Simulation summary

We ran PBE+D3(BJ) on PbTiCSn (space group Pmm2) and found that its formation energy per atom is 0.41 eV per atom.
We ran DFT (LDA) on NbTi3Si4 (space group Pmmm) (remark: doubtful: it includes the strain energy of another functional's geometry) and found that its formation energy per atom is -0.57 eV per atom.
We ran DFT (PBE) on a sheet of SnMoSe2Te2 and found that its formation energy per atom is -0.15 eV per atom.
We ran PET-OMat-S (machine-learned potential) on LaGe2 (space group I4/mmm) and found that its formation energy per atom is -0.47 eV per atom.
We ran RPBE on AuNi2SbO4 (space group #10) and found that its formation energy per atom is -0.40 eV per atom.
We ran PET-OMat-S (machine-learned potential) on MoSiC2 (space group #115) and found that its formation energy per atom is 0.36 eV per atom.
We ran rev-vdW-DF2 on CrPtSe4 (space group #164) and found that its formation energy per atom is -0.40 eV per atom.
When Ni3Ag3Bi2 (space group #6) is calculated with DFT (PBEsol), the formation energy per atom is 0.16 eV per atom.
When TlGaBiI (space group #186) is calculated with DFT (PBE), the formation energy per atom is -0.06 eV per atom.
We ran DFT (r2SCAN) on Bi4Sn (space group #139) (remark: doubtful: it includes the strain energy of another functional's geometry) and found that its formation energy per atom is 0.23 eV per atom.
When Ca2ZrSnO6 (space group #160) is calculated with MACE-MPA-0+D3(BJ) (machine-learned potential), the formation energy per atom is -2.88 eV per atom.
We ran DFT (PBE) on Nb5Ni4As4 (space group #87) and found that its formation energy per atom is -0.53 eV per atom.
We ran SevenNet-0 (machine-learned potential) on WMo2CrN4 (space group #164) and found that its formation energy per atom is -0.42 eV per atom.
We ran PET-OMAD-S (machine-learned potential) on SrAu2ZrSe4 (space group #44) and found that its formation energy per atom is -0.74 eV per atom.
We ran PET-OMat-S (machine-learned potential) on Fe2CS (space group #26) and found that its formation energy per atom is 0.05 eV per atom.
We ran DFT (LDA) on TiNiGe2Si2 (space group #5) (remark: doubtful: it includes the strain energy of another functional's geometry) and found that its formation energy per atom is -0.18 eV per atom.
When Hg2ZnTe3 (space group C2) is calculated with r2SCAN+SOC, the formation energy per atom is -0.26 eV per atom.
We ran DFT (PBE) on ErCr3B3C (space group #63) and found that its formation energy per atom is 0.01 eV per atom.
We ran MACE-MPA-0 (machine-learned potential) on CuSbH4 (space group #65) (remark: doubtful: it includes the strain energy of another functional's geometry) and found that its formation energy per atom is 0.40 eV per atom.
When Pb2SiC (space group #187) is calculated with WC (remark: doubtful: it includes the strain energy of another functional's geometry), the formation energy per atom is 2.12 eV per atom.
We ran PET-OMat-S (machine-learned potential) on antiperovskite Sc3InN (space group Pm-3m) and found that its formation energy per atom is -1.15 eV per atom.
When B2 NbRu (space group #221) is calculated with DFT (PBE), the formation energy per atom is -0.16 eV per atom.
When Cs5SrCaP3 (space group #119) is calculated with SCAN (remark: doubtful: it includes the strain energy of another functional's geometry), the formation energy per atom is -0.60 eV per atom.
When HfZr3V2 (space group #227) is calculated with DFT (PBE), the formation energy per atom is 0.12 eV per atom.
When HfTaVC2 (space group R3m) is calculated with DFT (PBEsol), the formation energy per atom is -0.62 eV per atom.
When CaIrO3 (space group #140) is calculated with DFT (PBE), the formation energy per atom is -1.58 eV per atom.
When MgCd4O5 (space group #82) is calculated with rSCAN (remark: doubtful: it includes the strain energy of another functional's geometry), the formation energy per atom is -1.52 eV per atom.
When Ti3GeO8 (space group #123) is calculated with MACE-MPA-0 (machine-learned potential), the formation energy per atom is -2.51 eV per atom.
When ThIrGa (space group P-62m) is calculated with DFT (r2SCAN), the formation energy per atom is -0.99 eV per atom.
When AlTaO4 (space group P21) is calculated with DFT (LDA) (remark: doubtful: it includes the strain energy of another functional's geometry), the formation energy per atom is -3.36 eV per atom.
We ran revPBE on SiGe (space group #156) and found that its formation energy per atom is 0.04 eV per atom.
When WPt2Si3 (space group #26) is calculated with LAK (remark: doubtful: it includes the strain energy of another functional's geometry), the formation energy per atom is -0.46 eV per atom.